crystal & symmetry & case & functional & remark & highest optical phonon frequency at Γ [cm-1] \\
\hline
HfZrS$_{2}$Se$_{2}$ & - & ultrathin sheet & PBE & without LO-TO splitting & 301 \\
ordered CdS$_{0.5}$Se$_{0.5}$ & P$\bar{4}$m2 & - & PBE & without LO-TO splitting & 236 \\
MgHfHg$_{6}$ & P$\bar{6}$m2 & - & PET-OMat-S (machine-learned potential) & without LO-TO splitting & 168 \\
PbCdTe2 & C2/m & - & MACE-MPA-0 (machine-learned potential) & without LO-TO splitting & 102 \\
ordered Sn$_{0.5}$Si$_{0.5}$O$_{2}$ & R$\bar{3}$m & - & rigid-ion Morse (force field) & without LO-TO splitting & 1100 \\
Sn7C & P-43m & -3% biaxial strain in the (001) plane & GFN1-xTB (tight binding) & without LO-TO splitting & 512 \\
Al4SnSiO10 & Amm2 & - & SevenNet-0+D3(BJ) (machine-learned potential) & without LO-TO splitting & 907 \\
wurtzite CdSe & - & -0.8% biaxial strain in the (11-20) plane & PET-OMAD-S (machine-learned potential) & without LO-TO splitting & 187 \\